Task: estimate the PET-MAD-S 1.6 (machine-learned potential) result for ZnPb2SeTe2 in #119.
Answer: mean atomic volume 38 Å³ per atom

Task: estimate the HISS result for SrCaAu2Ga2 in P-3m1 (+1.5% uniaxial strain along [1-100]).
Answer: mean atomic volume 23 Å³ per atom

Q: What does PET-OMat-S (machine-learned potential) give for AlY3C in #221?
A: The mean atomic volume is 23 Å³ per atom.

Q: What does HSE06 hybrid DFT give for Zn4FeMn in #123 (uniaxially strained by +0.8% along [100])?
A: The mean atomic volume is 15 Å³ per atom.

Task: estimate the HSE06+D3(BJ) result for MoW3S2Se6 in #156.
Answer: mean atomic volume 18 Å³ per atom

Q: What does MACE-MPA-0 (machine-learned potential) give for CuW2Ta2 in #139?
A: The mean atomic volume is 16 Å³ per atom.

Q: What does OFR2 give for WPt3 in Pm-3m?
A: The mean atomic volume is 15 Å³ per atom.

Task: estimate the r2SCAN meta-GGA result for GaInLi2Ag4 in #123.
Answer: mean atomic volume 17 Å³ per atom

Task: estimate the GFN1-xTB (tight binding) result for Al2In3P4N in #160.
Answer: mean atomic volume 23 Å³ per atom

Q: What does DFT-LDA give for ZnCd2CaSe4 in #160 (at 4 GPa)?
A: The mean atomic volume is 26 Å³ per atom.

Task: estimate the r2SCAN+rVV10 result for Zn3Cu2Rh in #123.
Answer: mean atomic volume 13 Å³ per atom

Task: estimate the DFT-LDA result for BaSr2CaS4 in Cmmm.
Answer: mean atomic volume 26 Å³ per atom

Q: What does TM give for ScYO2 in R-3m?
A: The mean atomic volume is 16 Å³ per atom.

Task: estimate the PET-OMat-S (machine-learned potential) result for In2AlCo6Sc3 in #12.
Answer: mean atomic volume 14 Å³ per atom

Q: What does HSE06 hybrid DFT give for SnTi3 in #221?
A: The mean atomic volume is 18 Å³ per atom.

Task: estimate the HISS+SOC result for K2Ca2SbBi in #99.
Answer: mean atomic volume 40 Å³ per atom

Task: estimate the r2SCAN meta-GGA result for Ir4Sc2Mg2B in #139.
Answer: mean atomic volume 15 Å³ per atom

Task: estimate the DFT-LDA result for GaCuRh2 in #225.
Answer: mean atomic volume 13 Å³ per atom

Q: What does DFT (PBEsol) give for Al3P2As in #44 (+1% (100) biaxial strain)?
A: The mean atomic volume is 22 Å³ per atom.

Task: estimate the rVV10 result for SnGe2As3 in #8.
Answer: mean atomic volume 26 Å³ per atom

Task: estimate the DFT-LDA result for Mg2SSe in #115 (uniaxially strained by -2.4% along [001]).
Answer: mean atomic volume 24 Å³ per atom

Q: What does HSE12 give for AuRhWV in #47?
A: The mean atomic volume is 15 Å³ per atom.

Task: estimate the r2SCAN meta-GGA result for Zn4MgO5 in #166.
Answer: mean atomic volume 10 Å³ per atom

Q: What does sX-LDA give for Xe in #194?
A: The mean atomic volume is 52 Å³ per atom.